First-principles data

Q: What does r2SCAN give for Al2In5P5Sb2 in No. 160?
A: The E_form is -0.33 eV/atom.

Task: estimate the MACE-MPA-0 (machine-learned potential) result for MgRh2Bi4 in R-3m.
Answer: E_form -0.23 eV/atom

Q: What does r2SCAN+D3(BJ) give for Pt4SeS7 in No. 6?
A: The E_form is -0.49 eV/atom.

Task: estimate the PBEsol result for VAgK2S4 in No. 70.
Answer: E_form -0.97 eV/atom

Q: What does rMS-RPBEl give for TiZr2Te6 in No. 12 (remark: doubtful: it includes the strain energy of another functional's geometry)?
A: The E_form is -0.84 eV/atom.

Task: estimate the PBEsol result for CdKRbCsF5 in No. 44.
Answer: E_form -2.56 eV/atom

Task: estimate the HSE06 result for In5Lu3 in No. 65.
Answer: E_form -0.44 eV/atom

Task: estimate the optPBE-vdW result for GaIr2Ti in No. 139 (remark: doubtful: it includes the strain energy of another functional's geometry).
Answer: E_form -0.78 eV/atom

Task: estimate the PBEsol result for Ir6Ti3HfSc4 in No. 8.
Answer: E_form -0.84 eV/atom

Q: What does r2SCAN give for In2Ga2B4As5P3 in P1 (remark: doubtful: it includes the strain energy of another functional's geometry)?
A: The E_form is -0.11 eV/atom.

Q: What does PBEsol give for Zr2Ru3NiSi3 in Amm2?
A: The E_form is -0.74 eV/atom.

Q: What does r2SCAN give for ScPd2AgGa2 in P-3m1?
A: The E_form is -0.62 eV/atom.

Q: What does r2SCAN give for cryolite-type ScNa3F6?
A: The E_form is -3.52 eV/atom.

Task: estimate the PBEsol result for Zr2N2O in No. 12.
Answer: E_form -2.24 eV/atom

Q: What does MS-PBEl give for scheelite-type VLuO4 (remark: doubtful: it includes the strain energy of another functional's geometry)?
A: The E_form is -2.88 eV/atom.

Task: estimate the r2SCAN-L result for BaSbAs in No. 11 (remark: doubtful: it includes the strain energy of another functional's geometry).
Answer: E_form -0.91 eV/atom